Calculated properties

With HSE06 hybrid DFT, we obtain for the nitrogen-vacancy pair (N$_{O}$–V$_{O}$) in monoclinic ZrO$_2$ (No. 14) (charge 0, spin 1/2, on the O site with 4 Zr at a mean 2.21 Å and the O site with 3 Zr at a mean 2.09 Å, about C1 symmetry, nucleus: Zr with 7 O at 2.06 to 2.28 Å, 3.39 Å from the atom with the most spin) (remark: hardly checked against measurements for such a metal; much of the isotropic part may be the PAW potential's error; the isotropic part is numerically unsure by about 3 MHz; the orbital term is left out, and may be large; the isotropic part lacks core polarization) a smallest-magnitude principal value of the ⁹¹Zr hyperfine tensor of -8.04 MHz, an A(⁹¹Zr) principal value (middle in magnitude) of -8.76 MHz and a ⁹¹Zr hyperfine interaction tensor eigenvalue of greatest magnitude of -9.70 MHz.
Calculations on the carbon-vacancy pair (C$_{O}$–V$_{O}$) in ordered Hf$_{0.5}$Zr$_{0.5}$O$_2$ (No. 7) (polar orthorhombic phase, Hf and Zr in alternate (001) planes, charge +3, spin 1/2, on the O site with 1 Hf and 2 Zr at a mean 2.11 Å and the O site with 2 Hf and 1 Zr at a mean 2.11 Å, about C1 symmetry, nucleus: Zr with 7 O at 2.09 to 2.29 Å, 3.18 Å from the atom with the most spin) with HSE06 hybrid DFT (remark: the isotropic part is numerically unsure by about 3 MHz; the isotropic part lacks core polarization) yield a smallest-magnitude principal value of the ⁹¹Zr hyperfine tensor of -19.6 MHz, an A(⁹¹Zr) principal value (middle in magnitude) of -19.8 MHz and a ⁹¹Zr hyperfine interaction tensor eigenvalue of greatest magnitude of -28.3 MHz.